LDA predicts that a (11-20) slab of ordered SnSi1.5Ge0.5C2 (P3m1, #156) (3.4 Å thick film) has an ionization energy of 4.8 eV.
rev-vdW-DF2 predicts that the (11-20) surface of wurtzite InSb (P63mc) (4.6 Å film) has an ionization energy of 5.1 eV. In experiments on InSb (F-43m), the ionisation energy is 4.77 eV.
LAK predicts that a (001) slab of SnGe2O6 (C2/c, #15) (5.3 Å thick film) has an ionization energy of 7.1 eV.
PBEsol gives a (10-10) slab of hexagonal InGaO3 (8.6 Å thick film) an ionization energy of 6.1 eV.
PBEsol gives a (110) slab of ordered Sc0.6In0.2Al0.2N (I4mm, #107) (4.5 Å thick film) an ionization energy of 3.8 eV.
PBEsol gives a (10-11) slab of CaAl2Si2-type BaCd2As2 (10.6 Å thick film) an ionization energy of 3.8 eV.
B3LYP predicts that the (110) surface of Cd2V2O7 (C2/m) (5.5 Å film) has an ionization energy of 8.5 eV.
LDA+SOC predicts that a 2D sheet of SnSSe (P63mc, #186) (1 monolayer) (remark: doubtful) has an ionization energy of 6.3 eV.